Calculations on ordered ZrS$_{0.2}$Se$_{1.8}$ in P3m1 (-2% biaxial strain parallel to (0001)) with HSEsol yield a theoretical lowest direct bandgap of 1.519 eV.

Calculations on Ti$_{3}$V$_{2}$Si$_{4}$ in P2$_{1}$/c (ε$_{biax}$ = +1.5% in the (001) plane, all other strains zero) with DFT-r2SCAN yield a mean nearest-neighbour distance of 2.480 angstrom, a distance from vanadium to the closest atom in its first coordination shell of 2.573 angstrom and a maximum first-shell bond length around vanadium of 2.709 angstrom.

Calculations on ZrW$_{3}$S$_{6}$Te$_{2}$ in Imm2 (ε_[001] = -1%, uniaxial) with r2SCAN+D3(BJ) yield a lattice parameter a of 3.346 angstrom, a length of lattice vector b of 25.95 angstrom, a unit-cell parameter c of 5.749 angstrom, a density of 7.254 g/cc, a mean nearest-neighbour distance of 2.472 angstrom and a distance from tellurium to the closest atom in its first coordination shell of 2.721 angstrom.

With WC, we obtain for L12 Rh$_{3}$Ta in Pm$\bar{3}$m a N(E) within ~0.2 eV of E$_{F}$ of 0.543 states/eV per atom and a Fermi-surface average of v$_{F}$ of 5.235 10⁵ m/s.

Calculations on Sr2TiPtO6 in P4/mbm with MACE-MPA-0 (machine-learned potential) yield an E$_{form}$ of -2.47 eV atom⁻¹.

Calculations on Cr4AgHgSe8 in F-43m with DFT (LDA) yield a magnetic moment per atom of 0.79 μ_B/atom.

Calculations on CuYBaTe$_{3}$ in Cmcm with rSCAN yield a theoretical lowest direct bandgap of 1.099 eV.

Calculations on SnIn$_{3}$Sc$_{3}$Se$_{8}$ in R$\bar{3}$m with PET-MAD-S 1.6 (machine-learned potential) yield a mean atomic volume of 27.1 Å^3/atom.